Simulation summary

t-HfO2 (space group P42/nmc) co-doped with 6.25% Al and 6.25% Gd on cation sites plus 3.12% compensating V_O per O site, stress-free, one quasi-random Hf28Al2Gd2O62 cell by HSE06 hybrid DFT (remark: not checked against measurements; the tetragonal cell is distorted, and is tetragonal only on average; 4f levels left out) => calculated band gap (counting any defect levels) 5.9 eV
Sr,Ta co-doped antipolar orthorhombic Pbca HfO2 with 6.25% Sr and 12.5% Ta on the cation sites, stress-free, one quasi-random Hf26Ta4Sr2O64 cell by HSE06 on r2SCAN+rVV10 geometries (remark: not checked against measurements) => calculated band gap (counting any defect levels) 4.6 eV
monoclinic (P21/c) HfO2 with Al on 3.12% of the cation sites and H on 1.56% of the anion sites, stress-free, one quasi-random Hf31AlO63H cell by DFT-LDA (remark: not checked against measurements) => calculated band gap (counting any defect levels) 3.9 eV
polar orthorhombic (Pca21) ZrO2 with Sn on 6.25% of the cation sites, (111) film at +2% biaxial strain, one quasi-random Zr30Sn2O64 cell by r2SCAN+rVV10 (remark: not checked against measurements) => calculated band gap (counting any defect levels) 4.3 eV
parallel-stacked bilayer MoSi2N4 (AbBcBbA BcCaCcB), under a vertical pressure of 8 GPa, sites lettered from the bottom, anions in capitals by DFT-LDA (remark: not checked against measurements) => calculated band gap 1.2 eV
rock salt Al0.67Sc0.33N with Ca on 8.33% of the cation sites and Ti on 8.33% of the cation sites, stress-free, one quasi-random Al24Sc16Ti4Ca4N48 cell by DFT (PBEsol) (remark: the same calculation in HSE06 missed its lab check) => calculated band gap (counting any defect levels) 0.1 eV
wurtzite-structure Al0.67Sc0.33N containing 2.08 at.% calcium and 2.08 at.% titanium relative to total cations, stress-free, one quasi-random Al30Sc16TiCaN48 cell, uniform polarization reversal through the layered hexagonal structure by HSE06 on r2SCAN+rVV10 geometries => calculated band gap (at the transition state) 2.8 eV
magnesium-doped Hf0.5Zr0.5O2 in the polar Pca2_1 phase, Mg on 6.25% of cation sites with compensating V_O on 3.12% of O sites, clamped to the polar phase's (111) plane at +2% biaxial strain, in its own lowest orientation, one quasi-random Hf15Zr15Mg2O62 cell by DFT-LDA (remark: not checked against measurements) => calculated band gap (counting any defect levels) 3.9 eV
antipolar orthorhombic (Pbca) ZrO2 doped with 6.25 cat.% K, charge-compensated by oxygen vacancies on 4.69% of the O sites, stress-free, one quasi-random Zr30K2O61 cell by HSE06 on r2SCAN+rVV10 geometries (remark: not checked against measurements) => calculated band gap (counting any defect levels) 5.2 eV
wurtzite-structure AlN containing 8.33 at.% lithium and 16.7 at.% hafnium relative to total cations, stress-free, one quasi-random Al36Hf8Li4N48 cell, lowest unconstrained path found for polarization reversal in 48 formula units by HSE06 on r2SCAN+rVV10 geometries => calculated band gap (at the transition state) 2.4 eV
layered hexagonal (held flat) GaN with Sr on 4.17% of the cation sites and Ge on 4.17% of the cation sites, stress-free, one quasi-random Ga44Sr2Ge2N48 cell by HSE06 on r2SCAN+rVV10 geometries (remark: this method missed its lab check) => calculated band gap (counting any defect levels) 2.5 eV
(Pb, H) co-doped rutile TiO2 (1 Ti-site Pb and 2 interstitial H in 16 f.u.), lowest arrangement found, stress-free, space group P1 by HSE06 on r2SCAN+rVV10 geometries (remark: not checked against measurements; the rutile cell can't hold a distortion that may lower it) => calculated band gap 1.8 eV